Within PBE, L12 Zn3Mn(111) surface [Pm-3m] (6.6 Å thick film) (remark: not the ground state) is found to have a magnetic moment per atom of 0.9 μB per atom. Within PBEsol, a (010) film of FeNiB2 (about 7 Å thick (on the ordered crystal's own axes), with Pd for the outermost Fe) is found to have a magnetic moment per atom of 0.1 μB per atom. Within PBE, Cu2Co [I4/mmm] is found to have a magnetic moment per atom of 0.5 μB per atom. Within r²SCAN, a (110) film of Co (~8 Å thick, outermost Co replaced by Ir) is found to have a magnetic moment per atom of 1.5 μB per atom. CrAgSe2(11-20) surface [R3m] (5.6 Å thick film) was studied in PBE, where its magnetic moment per atom equals 0.8 μB per atom. Within PBEsol, AlMn2B2 MAB phase(100) surface (8.6 Å thick film) is found to have a magnetic moment per atom of 0.5 μB per atom. TaVO4(100) surface [Cmmm] (6.6 Å thick film) was studied in PBE, where its magnetic moment per atom equals 0.3 μB per atom. Within PBEsol, the (100) surface of VNbO4 [I-4m2] (5.8 Å film) is found to have a magnetic moment per atom of 0.3 μB per atom. A sheet of MnCdCl4 [P2/m] (N = 2 layers) was studied in HSE06, where its magnetic moment per atom equals 0.8 μB per atom. Within PBEsol, Fe2B(101) surface [I4/mcm] (6.4 Å thick film) is found to have a magnetic moment per atom of 1.3 μB per atom. Within PBEsol, Sn2Mn6YSi2Ge2 [P6/mmm] is found to have a magnetic moment per atom of 0.9 μB per atom. TlErSeTe [R3m] was studied in HSE06, where its magnetic moment per atom equals 0.7 μB per atom. Within r²SCAN, Fe2Co3Ni3 [Pmmm] is found to have a magnetic moment per atom of 1.6 μB per atom. A sheet of CdI2-type MnI2 (N = 2 layers) was studied in HSEsol (remark: not the ground state), where its magnetic moment per atom equals 1.7 μB per atom. Within LDA, hexagonal FeGe(10-10) surface [P6/mmm] (5.7 Å thick film) is found to have a magnetic moment per atom of 0.9 μB per atom. Within PBE, the (11-20) surface of L11 NiCu [R-3m] (5.0 Å film) is found to have a magnetic moment per atom of 0.2 μB per atom.